Calculated properties

Within PBEsol (partly with r²SCAN force constants) + T-matrix and Boltzmann transport, interstitial Li in β-Ga2O3 (C2/m) (charge +1, no free-carrier scattering, 1e20 defects/cm³) (remark: the same calculation in r2SCAN missed its lab check on dopants that give free carriers; the defect's scattering is probably a little low; the longest shear waves are probably too slow) is found to have a mean phonon-defect scattering rate from the force-constant change alone (1 THz) of 0.28 ns⁻¹.
Within r²SCAN + T-matrix and Boltzmann transport, a rhenium-on-aluminum substitution in alpha-Al2O3 (q = +1, S = 3/2, without phonon–carrier scattering, n_def = 1×10²⁰ cm⁻³) (remark: this method missed its lab check on dopants that give free carriers; the defect's scattering is probably a little low; leaves out scattering by the defect's spin or reorientation) is found to have a mean phonon-defect scattering rate from the force-constant change alone (2 THz) of 0.33 ns⁻¹, a mean phonon-defect scattering rate from the force-constant change alone (3 THz) of 1.8 ns⁻¹, a mean phonon-defect scattering rate from the force-constant change alone (4 THz) of 5.8 ns⁻¹, a mean phonon-defect scattering rate from the force-constant change alone (6 THz) of 26 ns⁻¹, a mean phonon-defect scattering rate from the force-constant change alone (8 THz) of 52 ns⁻¹ and a mean phonon-defect scattering rate from the force-constant change alone (12 THz) of 110 ns⁻¹.
Within PBEsol (partly with r²SCAN force constants) + T-matrix and Boltzmann transport, a silicon-on-zinc substitution in wurtzite ZnO (charge +2, defect conc. 1E20 cm-3, w/o free-carrier scattering) (remark: the same calculation in r2SCAN missed its lab check on dopants that give free carriers; the defect's scattering is probably a little low; the longest shear waves are probably too slow) is found to have a mean phonon-defect scattering rate from the force-constant change alone (0.5 THz) of 0.019 ns⁻¹ and a mean phonon-defect scattering rate from the force-constant change alone (1 THz) of 0.33 ns⁻¹.
Within PBEsol (partly with r²SCAN force constants) + T-matrix and Boltzmann transport, cobalt at a substitutional site in cubic diamond (C) (charge +1, defect conc. 1E20 cm-3, w/o free-carrier scattering) (remark: the same calculation in r2SCAN missed its lab check on dopants that give free carriers; from a small supercell, whose images affect the defect strongly) is found to have a mean phonon-defect scattering rate from the force-constant change alone (4 THz) of 0.17 ns⁻¹, a mean phonon-defect scattering rate from the force-constant change alone (6 THz) of 0.90 ns⁻¹, a mean phonon-defect scattering rate from the force-constant change alone (8 THz) of 3.2 ns⁻¹, a mean phonon-defect scattering rate from the force-constant change alone (12 THz) of 57 ns⁻¹, a mean phonon-defect scattering rate from the force-constant change alone (16 THz) of 140 ns⁻¹ and a mean phonon-defect scattering rate from the force-constant change alone (24 THz) of 84 ns⁻¹.
Within r²SCAN + T-matrix and Boltzmann transport, S on C's site in 3C-SiC (F-43m) (charge +2, no free-carrier scattering, 1e20 defects/cm³) (remark: this method missed its lab check on dopants that give free carriers; the defect's scattering is probably a little low) is found to have a mean phonon-defect scattering rate from the force-constant change alone (2 THz) of 0.026 ns⁻¹, a mean phonon-defect scattering rate from the force-constant change alone (3 THz) of 0.16 ns⁻¹, a mean phonon-defect scattering rate from the force-constant change alone (4 THz) of 0.66 ns⁻¹, a mean phonon-defect scattering rate from the force-constant change alone (6 THz) of 6.0 ns⁻¹, a mean phonon-defect scattering rate from the force-constant change alone (8 THz) of 59 ns⁻¹ and a mean phonon-defect scattering rate from the force-constant change alone (12 THz) of 51 ns⁻¹.
Within HSE06 (partly with r²SCAN force constants) + T-matrix and Boltzmann transport, interstitial B in MgO (Fm-3m) (charge +3, no free-carrier scattering, 1e20 defects/cm³) (remark: the same calculation in r2SCAN missed its lab check on dopants that give free carriers; the defect's scattering is probably a little low) is found to have a mean phonon-defect scattering rate from the force-constant change alone (2 THz) of 7.9 ns⁻¹, a mean phonon-defect scattering rate from the force-constant change alone (3 THz) of 40 ns⁻¹, a mean phonon-defect scattering rate from the force-constant change alone (4 THz) of 110 ns⁻¹, a mean phonon-defect scattering rate from the force-constant change alone (6 THz) of 260 ns⁻¹, a mean phonon-defect scattering rate from the force-constant change alone (8 THz) of 230 ns⁻¹ and a mean phonon-defect scattering rate from the force-constant change alone (12 THz) of 290 ns⁻¹.
Within r²SCAN + T-matrix and Boltzmann transport, nickel at an interstitial site in cubic BN (charge state 0, 1×10²⁰ defects per cm³) (remark: this method missed its lab check; rough, as a distortion around the defect is nearly unstable) is found to have a mean phonon-defect scattering rate from the force-constant change alone (3 THz) of 28 ns⁻¹, a mean phonon-defect scattering rate from the force-constant change alone (4 THz) of 400 ns⁻¹, a mean phonon-defect scattering rate from the force-constant change alone (6 THz) of 160 ns⁻¹, a mean phonon-defect scattering rate from the force-constant change alone (8 THz) of 260 ns⁻¹, a mean phonon-defect scattering rate from the force-constant change alone (12 THz) of 190 ns⁻¹ and a mean phonon-defect scattering rate from the force-constant change alone (16 THz) of 160 ns⁻¹.
A chromium-on-gallium substitution in zinc-blende GaAs (q = -1, S = 4/2, without phonon–carrier scattering, n_def = 1×10²⁰ cm⁻³) was studied in HSE06 (partly with r²SCAN force constants) + T-matrix and Boltzmann transport (remark: the same calculation in r2SCAN missed its lab check on dopants that give free carriers; the defect's scattering is probably a little low; leaves out scattering by the defect's spin or reorientation; rough, as its electronic state depends on the k-points), where its mean phonon-defect scattering rate from the force-constant change alone (0.5 THz) equals 0.87 ns⁻¹, its mean phonon-defect scattering rate from the force-constant change alone (1 THz) equals 92 ns⁻¹, its mean phonon-defect scattering rate from the force-constant change alone (1.5 THz) equals 97 ns⁻¹, its mean phonon-defect scattering rate from the force-constant change alone (2 THz) equals 88 ns⁻¹, its mean phonon-defect scattering rate from the force-constant change alone (3 THz) equals 47 ns⁻¹ and its mean phonon-defect scattering rate from the force-constant change alone (4 THz) equals 6.9 ns⁻¹.